PET-OMAD-S (machine-learned potential) run on zinc blende ZnS, +1.6% uniaxial strain along [001], other dimensions held finished: energy relative to the unstrained cell = 1.594 meV/atom, uniaxial stress, positive in tension = 1.633 GPa
DFT (PBE) run on HfWO4 in P21 finished: volume = 11.1 Å³/atom
PET-OMat-S (machine-learned potential) run on Se2MoO9 in P-3m1 finished: elastic constant C44 = 161.0 GPa
WC run on MoReS4, free-standing 2D crystal finished: work function = 4.53 eV
r2SCAN meta-GGA run on MgMnSSe in R3m (remark: not the ground state) finished: mean electron mass = 0.56 m_e
DFT (PBEsol) run on GaAlN2 in P3m1 (remark: without LO-TO splitting) finished: top optical phonon = 700 cm-1
DFT (PBEsol) run on bismuth sulphide (Bi2S3), free-standing 2D crystal finished: ionization energy = 5.91 eV
PBE+D3(BJ) run on TiMoTe4 in P21/m, +1.5% biaxial strain in the (001) plane finished: density of states within about 0.4 eV of the Fermi level = 0.461 states/eV per atom, energy relative to the unstrained cell = 3.789 meV/atom, mean in-plane stress, positive in tension = 1.757 GPa